DFT results

We ran a collision-limit estimate on ωB97M-V//PBE0-D3(BJ) on the gas-phase reaction Cu(hfac)(PH3) → Cu(hfac) + PH3 (hfac: hexafluoroacetylacetonato) (remark: not checked against measurements) and found that its log₁₀ of the upper-bound high-pressure-limit rate coefficient in s⁻¹ at 200 °C is 1.0, its log₁₀ of the upper-bound high-pressure-limit rate coefficient in s⁻¹ at 300 °C is 3.7 and its log₁₀ of the upper-bound high-pressure-limit rate coefficient in s⁻¹ at 400 °C is 5.6.